Computed values

Formula  Symmetry  Method  Shear modulus [GPa]  Young's modulus [GPa]
Sc2Mn3Al4  I4/mmm, No. 139  r2SCAN meta-GGA  50  126
Tl2HgGeSe4  I-42m, No. 121  r2SCAN+rVV10  13  35